C14 Mg2Lu (P63/mmc): calculated and measured properties

### Lattice constant a
| source | value | notes |
|---|---|---|
| r2SCAN | 5.947 Å | calculated |
| experiment | 5.96 Å | MgZn2 type |

### Lattice constant c
| source | value | notes |
|---|---|---|
| r2SCAN | 9.685 Å | calculated |
| experiment | 9.71 Å | MgZn2 type |